{"compound": "OH-covered Cu2O(100) (5.6 bridging OH per nm²), a model for native Cu oxide", "system": "reaction Ti(NMe2)4 → Ti(NMe2)3* + NMe2* (with further changes of bonds; Ti(NMe2)4 = tetrakis(dimethylamido)titanium), 1.43 nm² periodic slab model", "method": "r2SCAN+rVV10", "remark": "other bonds change too", "product-state length of the newly formed Ti–O bond [Å]": 1.77, "product-state length of the newly formed N–Cu bond [Å]": 1.90}
{"compound": "2H-WS2 (P63/mmc) with As on 6.25% of the S sites (2.3×10²¹ cm⁻³)", "system": "bulk layered crystal, periodic array of neutral dopants, at the undoped r2SCAN+rVV10 lattice, no spin-orbit coupling", "method": "HSE06 on r2SCAN+rVV10 geometries", "remark": "not checked against measurements", "Fermi level penetration into the valence band (rigid bands of the pure host, same hole density) [eV]": 0.745, "rigid-band density of states at the Fermi level of the undoped host at the same hole concentration [per eV per cm³]": 9.6e+21}
{"compound": "w-AlN:In with In at 8.33% of cation sites, located in every other (0001) cation plane", "system": "supercell of Al44In4N48, σij = 0 for all components", "method": "DFT-r2SCAN", "√(C33^D/ρ) [km/s]": 10.33}
{"compound": "amorphous indium gallium zinc oxide with an atomic ratio of In:Ga:Zn = 10:1:1", "system": "O atom (bonded to 2 In and 1 Ga; 3.04 Å from the defect) at an O vacancy (charge 0; the missing O was bonded to 2 In and 1 Zn; nearest metals In at 1.7 Å, In at 1.9 Å, Zn at 2.1 Å, In at 3.4 Å and In at 3.5 Å)", "method": "DFT-r2SCAN", "remark": "not checked against measurements; a learned potential made the glass; it may ionize in a larger cell; with the core hole its sign may differ", "O 1s binding energy shift without final-state effects, relative to the O average in the defect-free film [eV]": -0.35, "ΔEB(O 1s, initial state) with respect to the same site in the defect-free cell [eV]": 0.06}